{"formula": "CoSi2(111) (bare, Si-Co-Si termination)", "case": "surface Si atom (bonded to 3 Co and 2 Si, and to Cl and Zr of the adsorbate; 0.1 Å below the adsorbate-free surface's top heavy atom; one of 2 alike) beside reacted ZrCl4 (split into Cl3Zr (on Co and Si) and Cl (on Co and Si)), coverage 0.91 per nm²", "xc": "r²SCAN+rVV10", "remark": "other products may be lower", "shortest bond length Si-Co [Å]": 2.24, "longest bond length Si-Co [Å]": 2.28, "shortest bond length Si-Si [Å]": 2.53, "longest bond length Si-Si [Å]": 2.55, "bond length Si-Cl (to the adsorbate) [Å]": 2.30, "bond length Si-Zr (to the adsorbate) [Å]": 2.82}